Simulation summary

Pd-Fe-Al compound Pd$_6$FeAl$_2$ (Fmmm) / SevenNet-0 (machine-learned potential) (remark: doubtful: it relaxed to a cell whose proportions differ from the given one's by over 8%; without LO-TO splitting) / maximum zone-center phonon frequency (no LO-TO splitting) 278 cm⁻¹
Sr-Ca-Cu compound SrCa$_3$Cu$_4$ (P3m1) / PBEsol (remark: without LO-TO splitting) / maximum zone-center phonon frequency (no LO-TO splitting) 214 cm⁻¹